Computed values

## cubic Hf-Ni-Au compound HfNi₄Au (space group F4̄3m)
r²SCAN+rVV10 results
density of states within about 0.2 eV of the Fermi level: 0.590 states/eV per atom